Q: What does r2SCAN give for ScVAl (Imma, orthorhombic)?
A: The Sc-site Vzz is -1.82 ×10²¹ V/m², the EFG asymmetry (Sc) is 0.12, the absolute value of the nuclear quadrupole coupling constant of scandium is 9.66 MHz, the position of the highest-frequency peak in the scandium NQR spectrum is 2.07 MHz, the V-site Vzz is 2.44 ×10²¹ V/m² and the EFG asymmetry (V) is 0.93.

Task: estimate the r2SCAN result for BaAu3Si (R3m, rhombohedral).
Answer: Ba-site Vzz -3.83 ×10²¹ V/m², EFG asymmetry (Ba) 0.00, absolute value of the nuclear quadrupole coupling constant of barium 21.8 MHz, position of the highest-frequency peak in the barium NQR spectrum 10.9 MHz, Si-site Vzz 1.47 ×10²¹ V/m² and EFG asymmetry (Si) 0.00

Task: estimate the r2SCAN result for Ca2Sb2O7 (Fd-3m).
Answer: Ca-site Vzz -8.69 ×10²¹ V/m², EFG asymmetry (Ca) 0.00, absolute value of the nuclear quadrupole coupling constant of calcium 8.57 MHz, position of the highest-frequency peak in the calcium NQR spectrum 1.84 MHz, Sb-site Vzz -0.99 ×10²¹ V/m² and EFG asymmetry (Sb) 0.00

Q: What does r2SCAN+rVV10 give for Rb4H2IBr (P2/m)?
A: The I-site Vzz is 5.60 ×10²¹ V/m², the EFG asymmetry (I) is 0.33, the absolute value of the nuclear quadrupole coupling constant of iodine is 93.2 MHz, the position of the highest-frequency peak in the iodine NQR spectrum is 27.4 MHz, the Br-site Vzz is 3.95 ×10²¹ V/m² and the EFG asymmetry (Br) is 0.28.